According to DFT-r2SCAN, the (11-20) surface of Ba2BiNbO6 (R-3) (remark: may be polar) has a γ_surf of 1.10 J m-2. According to DFT-r2SCAN, the (112̄3) surface of Ga₃O₃(PO₄) (R3m) (remark: may be polar) has a γ_surf of 1.41 J m-2.